Calculated properties

We ran DFT-r2SCAN on Mg at the Ir(111)/TiN(111) coincidence interface with N-terminated TiN (Γ = 1/1.02 atoms/nm², 16:13 interface supercell, twisted by 13.9°, TiN lattice strained 0.8% and 0.8%) (remark: not checked against measurements; an idealized interface, with no sites tried inside the TiN) and found that its E_seg,min (from a bulk Ir substitutional site, negative if bound) is -1.44 eV.
When Mo solute atom in the Σ9 (221)/[1-10] symmetric tilt GB of face-centred cubic Ir (1 solute atom per 0.89 nm²) is calculated with DFT-r2SCAN (remark: this method missed its lab check), the E_seg,min (from a bulk Ir substitutional site, negative if bound) is -0.20 eV.